With r²SCAN ΔSCF on r²SCAN+rVV10 geometries, we obtain for a surface Au atom (bonded to 9 Au, and to Mo of the adsorbate; level with the adsorbate-free surface's top heavy atom; Au-Au 2.78 to 2.98 Å, Au-adsorbate Mo 2.64 Å) beside the adsorbed product of the step MoCl5 → MoCl4* + Cl* on pristine Au(111) (coverage 0.86 per nm²) (remark: its lab check passed, but had no case like this; the real surface's full reconstruction is left out; the product may have lower forms) a binding energy of the Au 4f7/2 photoemission line (zero at the Fermi level, calibrated using one measured line) of 84.01 eV, a ΔBE(Au 4f7/2) vs. the substrate peak of 0.07 eV, an Au 4f7/2 initial-state shift vs. the substrate line of 0.25 eV and a final-state relaxation term in BE(Au 4f7/2) − BE(substrate Au 4f7/2) of -0.18 eV.